Simulation summary

PBEsol+DMFT gives HfV<sub>2</sub>N in P4/nmm a largest lasting moment of a d shell in the paramagnet of 0.447 μB, a largest instantaneous moment of a d shell of 1.936 μB and a mass enhancement of the quasiparticles of 1.345.
RPA@r²SCAN gives Cr<sub>2</sub>Sn in I4/mmm (remark: doubtful: it includes the strain energy of another functional's geometry) an energy of formation of 0.19 eV/atom.
r²SCAN gives Ti2TaW5 in C2/m (remark: without LO-TO splitting) a top optical phonon of 296 cm-1.
r²SCAN gives Pd3Zn in P-6m2 (on the lattice of Cu3Zn) a calculated band gap of 0.00 eV.
GGA-PBEsol gives Ni<sub>2</sub>Ru<sub>3</sub> in R-3m an elastic constant C33 of 538.1 GPa, an elastic constant C44 of 129.7 GPa, a Poisson's ratio (Hill average) of 0.296, a longitudinal speed of sound in a polycrystal of 6.434 km/s, a transverse speed of sound in a polycrystal of 3.461 km/s and an elastic Debye temperature of 497.5 K.
AM05 predicts that MgZn<sub>2</sub>In<sub>2</sub>O<sub>6</sub> in R3m (-1% biaxial strain in the (11-20) plane) has a calculated band gap of 1.18 eV.
r²SCAN gives Au2Cu3 in I4/mmm (at 12 GPa) a lattice constant a of 3.000 Å, a lattice constant c of 14.49 Å, a density of 14.89 g/cm³, a mean distance to the nearest neighbour of 2.536 Å, a shortest distance from Cu to its first shell of neighbours of 2.439 Å and a longest distance from Cu to its first shell of neighbours of 3.020 Å.
GGA-PBEsol gives Ca<sub>2</sub>MgNAs in P4/mmm a bulk modulus of 72 GPa.
r²SCAN gives LaAu<sub>2</sub>ZnAl in I-4m2 a density of states within about 0.2 eV of the Fermi level of 0.640 states/eV per atom, a Drude plasma energy (mean over directions) of 5.247 eV, a Drude plasma energy (in the basal plane) of 5.688 eV, a Drude plasma energy (along c) of 4.230 eV, a resistivity times mean free path, ρλ (mean over directions) of 11.21 10⁻¹⁶ Ω m² and a resistivity times mean free path, ρλ (in the basal plane) of 9.298 10⁻¹⁶ Ω m².
AM05 gives La<sub>3</sub>Hg<sub>2</sub> in I4/mmm a calculated band gap of 0.00 eV.
HSE gives NbPt in Amm2 a density of states within about 0.2 eV of the Fermi level of 0.572 states/eV per atom.
DFT-LDA predicts that Cu<sub>2</sub>CdSiS<sub>2</sub>Te<sub>2</sub> in Fmm2 (remark: doubtful: it includes the strain energy of another functional's geometry) has an energy of formation of -0.30 eV/atom.